HSE06 predicts that Ga on Si's site next to Sn on Si's site in diamond cubic Si (Fd-3m) (charge 0, spin 1/2, about C3v symmetry, nucleus: Si with 3 Si at 2.34 to 2.35 Å and 1 Sn at 2.53 Å, 2.53 Å from the atom with the most spin, mean of 3 alike) (remark: probably depends on the cell's size) has a local spin population from Voronoi analysis of 0.026 electrons, a l = 1 component of the spin population in the atom's PAW sphere of 0.009 electrons and an atomic d spin population ρd (PAW sphere) of 0.002 electrons.

PBEsol on HSE06 geometries gives Si on Al's site in wurtzite AlN (P63mc) (charge 0, spin 1/2, about Cs symmetry, nucleus: Si with 4 N at 1.80 to 1.89 Å, part of the defect and with the most spin) (remark: this charge is never the stable one) a local spin population from Voronoi analysis of 0.172 electrons.

PBEsol on HSE06 geometries gives a pair made of interstitial H and a missing Si atom (H_{i}–v_{Si}) in 3C-silicon carbide (F-43m, no. 216) (3C polytype, charge 0, spin 3/2, about C3v symmetry, nucleus: Si with 4 C at 1.85 to 1.90 Å, 1.85 Å from the atom with the most spin, mean of 3 alike) (remark: a state with opposed spins is lower; not HSE06's ground state) a local spin population from Voronoi analysis of 0.015 electrons.

DD-PBE0 on HSE06 geometries predicts that a Si self-interstitial (Si_{i}) in α-quartz silica (P3221, no. 154) (charge +3, spin 1/2, about C1 symmetry, nucleus: Si with 4 O at 1.58 to 1.79 Å, part of the defect, 3.64 Å from the atom with the most spin) (remark: this charge is never the stable one) has a local spin population from Voronoi analysis of 0.005 electrons.

PBEsol on HSE06 geometries gives an O self-interstitial (O_{i}) in baddeleyite-type hafnium oxide (charge +1, spin 1/2, about C1 symmetry, nucleus: Hf with 7 O at 2.05 to 2.26 Å, 3.22 Å from the atom with the most spin) a local spin population from Voronoi analysis of 0.001 electrons.

HSE06 gives Cu on Hf's site in HfZrO4 (Pc) (polar orthorhombic phase, Hf and Zr in alternate (001) planes, charge -1, spin 1, about C1 symmetry, nucleus: Zr with 7 O at 2.04 to 2.28 Å, 3.5 Å from the atom with the most spin) a local spin population from Voronoi analysis of 0.004 electrons, a s-orbital spin population in the atom's PAW sphere of 0.001 electrons, a l = 1 component of the spin population in the atom's PAW sphere of 0.001 electrons and an atomic d spin population ρd (PAW sphere) of 0.001 electrons.

DD-PBE0 on HSE06 geometries gives a silicon–germanium divacancy (v_{Si}–v_{Ge}) in zinc-blende SiGe (F-43m, no. 216) (an ordered alloy, charge -3, spin 1/2, about C1 symmetry, nucleus: Si with 3 Ge at 2.41 to 2.51 Å, 5.55 Å from the atom with the most spin) (remark: sensitive to the k-mesh) a local spin population from Voronoi analysis of -0.002 electrons.

r2SCAN on HSE06 geometries predicts that a pair made of a P-on-Si substitution and a P-on-Si substitution (P_{Si}–P_{Si}) in β-silicon nitride (P63/m, no. 176) (charge -1, spin 1/2, about C1 symmetry, nucleus: Si with 4 N at 1.72 to 1.74 Å, 2.59 Å from the atom with the most spin) (remark: this charge is never the stable one) has a local spin population from Voronoi analysis of 0.041 electrons.

HSE06 gives a pair made of interstitial H and a F-on-O substitution (H_{i}–F_{O}) in disilicon dinitride oxide (Cmc21, no. 36) (charge -1, spin 1/2, about Cs symmetry, nucleus: Si with 1 O at 1.64 Å and 3 N at 1.72 to 1.73 Å, 3.07 Å from the atom with the most spin, mean of 2 alike) (remark: this charge is never the stable one) a local spin population from Voronoi analysis of 0.009 electrons, a s-orbital spin population in the atom's PAW sphere of 0.002 electrons, a l = 1 component of the spin population in the atom's PAW sphere of 0.003 electrons and an atomic d spin population ρd (PAW sphere) of 0.001 electrons.

PBEsol on HSE06 geometries predicts that a divacancy (V2) (v_{Ge}–v_{Ge}) in germanium (at the measured lattice, charge -2, spin 1, about C2h symmetry, nucleus: Ge with 4 Ge at 2.45 to 2.49 Å, 4.41 Å from the atom with the most spin, mean of 2 alike) (remark: the ground state is unsure; probably depends on the cell's size) has a local spin population from Voronoi analysis of 0.009 electrons.

r2SCAN on HSE06 geometries predicts that a missing Y atom (v_{Y}) in bixbyite yttrium oxide (charge -2, spin 1/2, on the Y site with 6 O at a mean 2.28 Å, about C1 symmetry, nucleus: Y with 6 O at 2.24 to 2.30 Å, 4.37 Å from the atom with the most spin) (remark: this charge is never the stable one) has a local spin population from Voronoi analysis of 0.001 electrons.